Calculations on interstitial Cl in MoP (P-6m2) (under 1 bar each of HCl and H2, if no compound forms) with RPBE on rescaled r2SCAN geometries (remark: not checked against measurements) yield a log₁₀ ceq (dissolved Cl atoms per host atom, T = 100 °C) of -107.8, a log₁₀ ceq (dissolved Cl atoms per host atom, T = 400 °C) of -62.4 and a log₁₀ ceq (dissolved Cl atoms per host atom, T = 800 °C) of -41.2. With PBEsol on rescaled r2SCAN geometries, we obtain for Cl_{i} in MoSi2 (I4/mmm) (HCl and H2 partial pressures of 1 bar each, compound formation neglected) (remark: not checked against measurements) a log₁₀ ceq (dissolved Cl atoms per host atom, T = 100 °C) of -120.1, a log₁₀ ceq (dissolved Cl atoms per host atom, T = 400 °C) of -68.9 and a log₁₀ ceq (dissolved Cl atoms per host atom, T = 800 °C) of -45.1. Calculations on Cl_{i} in Au (Fm-3m) (in equilibrium with Cl2 at 1 bar, compound phases excluded) with PBEsol on rescaled r2SCAN geometries (remark: not checked against measurements; the small cell strains the interstitial, raising its energy) yield a log₁₀ ceq (dissolved Cl atoms per host atom, T = 100 °C) of -49.8, a log₁₀ ceq (dissolved Cl atoms per host atom, T = 400 °C) of -29.5 and a log₁₀ ceq (dissolved Cl atoms per host atom, T = 800 °C) of -20.0. Calculations on Cl_{i} in TaB2 (P6/mmm) (HCl and H2 partial pressures of 1 bar each, compound formation neglected) with r²SCAN (remark: not checked against measurements; the real crystal is probably full of vacancies, unlike this ideal one; the small cell strains the interstitial, raising its energy) yield a log₁₀ ceq (dissolved Cl atoms per host atom, T = 100 °C) of -170.3, a log₁₀ ceq (dissolved Cl atoms per host atom, T = 400 °C) of -96.9 and a log₁₀ ceq (dissolved Cl atoms per host atom, T = 800 °C) of -62.8. With PBEsol on rescaled r2SCAN geometries, we obtain for Cl_{i} in Ti2N (P4_2/mnm) (Cl_N plus the kicked-out N atom, p_HCl = p_H2 = 1 bar, competing compounds not considered) (remark: not checked against measurements; the lowest interstitial has a host atom off its site, which may take a high barrier to reach; in the undisturbed crystal it would dissolve less, bind to vacancies more strongly and perhaps move faster) a log₁₀ ceq (dissolved Cl atoms per host atom, T = 100 °C) of -35.5, a log₁₀ ceq (dissolved Cl atoms per host atom, T = 400 °C) of -21.9 and a log₁₀ ceq (dissolved Cl atoms per host atom, T = 800 °C) of -15.5.